compound  symmetry  case  functional  result
L10 AuCu  -  -  hybrid DFT (HSE06)  mean density of states in a window of roughly ±0.4 eV centred on EF 0.220 states/eV per atom
AlB2  P6/mmm  O substituting for B, 6.25% O  DFT-PBEsol  mean density of states in a window of roughly ±0.4 eV centred on EF 0.138 states/eV per atom
Ti7C2N5  C2/m  -  DFT-PBEsol  mean density of states in a window of roughly ±0.4 eV centred on EF 0.365 states/eV per atom
Mg5Al9  R-3m  neutral Mg antisite on the Al site (site 1 of 3), 56 atoms/cell  DFT-PBEsol  mean density of states in a window of roughly ±0.4 eV centred on EF 0.416 states/eV per atom
CaNi3Si2  P6/mmm  neutral Ni-on-Si antisite, 36-atom cell  DFT (r2SCAN)  mean density of states in a window of roughly ±0.4 eV centred on EF 0.518 states/eV per atom
In3GaP2Sb2  Pm  Cd-on-In substitution (site 1 of 3), site fraction 1/12  DFT (r2SCAN)  mean density of states in a window of roughly ±0.4 eV centred on EF 0.129 states/eV per atom
Ti5Te4  I4/m  Ta-on-Ti substitution (12-fold site), site fraction 1/15  DFT (LDA)  mean density of states in a window of roughly ±0.4 eV centred on EF 0.843 states/eV per atom
Pt8Au  Immm  -  BEEF-vdW  mean density of states in a window of roughly ±0.4 eV centred on EF 1.455 states/eV per atom
dicalcium cuprate  Immm  Zr-on-Cu substitution, 20% Zr substitution  DFT (r2SCAN)  mean density of states in a window of roughly ±0.4 eV centred on EF 0.246 states/eV per atom
Ir2Cu3Al5  C2/m  neutral Al antisite on the Ir site, 30 atoms/cell  DFT (r2SCAN)  mean density of states in a window of roughly ±0.4 eV centred on EF 0.258 states/eV per atom
AuAgIn  I4mm  neutral In vacancy, 27 atoms/cell  DFT (r2SCAN)  mean density of states in a window of roughly ±0.4 eV centred on EF 0.307 states/eV per atom
Zr5Ir3  P6_3/mcm  Au-on-Ir substitution, 8.33% Au substitution  r2SCAN+SOC  mean density of states in a window of roughly ±0.4 eV centred on EF 0.829 states/eV per atom
indium monobismuthide  I4/m  neutral H interstitial, 24 atoms/cell  DFT (LDA)  mean density of states in a window of roughly ±0.4 eV centred on EF 0.460 states/eV per atom
Ba5Ge2Bi  I4/mcm  -  r2SCAN+SOC  mean density of states in a window of roughly ±0.4 eV centred on EF 0.432 states/eV per atom
TaNbRu5Co  P4/mmm  Pt substituting for Co, 1 in 4  HISS  mean density of states in a window of roughly ±0.4 eV centred on EF 0.759 states/eV per atom
MgScGa  P31m  Cd-on-Ga substitution (next to 6 Mg and 3 Sc), site fraction 1/9  hybrid DFT (HSE06)  mean density of states in a window of roughly ±0.4 eV centred on EF 0.249 states/eV per atom
SnGe5C2  Cm  Si substituting for C (next to 2 Ge and 2 Sn), 1 in 8  DFT (r2SCAN)  mean density of states in a window of roughly ±0.4 eV centred on EF 0.044 states/eV per atom
AlB2-type hafnium diboride  P6/mmm  Cr-on-Hf substitution, 12.5% Cr substitution  AM05  mean density of states in a window of roughly ±0.4 eV centred on EF 0.212 states/eV per atom
Hf2TiNi4Si4  Immm  neutral Si-on-Ni antisite, 33-atom cell  AM05  mean density of states in a window of roughly ±0.4 eV centred on EF 0.476 states/eV per atom
PtSe  Fm-3m  -  BEEF-vdW  mean density of states in a window of roughly ±0.4 eV centred on EF 0.546 states/eV per atom; polycrystalline shear modulus in the Voigt-Reuss-Hill approximation 30.50 GPa; Hill Young's modulus EH 84.14 GPa; single-crystal elastic constant C11 231.2 GPa; single-crystal elastic constant C12 58.69 GPa; single-crystal elastic constant C44 12.50 GPa
Ta2NiAl3  R-3m  Au substituting for Ni, 1 in 4  AM05  mean density of states in a window of roughly ±0.4 eV centred on EF 0.485 states/eV per atom
Nb3Si5C8  P3m1  N-on-C substitution (site 4 of 8), 12.5% N substitution  hybrid DFT (HSE06)  mean density of states in a window of roughly ±0.4 eV centred on EF 0.309 states/eV per atom
Sr3Sn4Sb  I4/mcm  La-on-Sr substitution (11-fold site), site fraction 1/12  DFT (r2SCAN)  mean density of states in a window of roughly ±0.4 eV centred on EF 0.423 states/eV per atom
D019 WIr3  -  Nb-on-W substitution, site fraction 1/6  DFT-PBEsol  mean density of states in a window of roughly ±0.4 eV centred on EF 0.517 states/eV per atom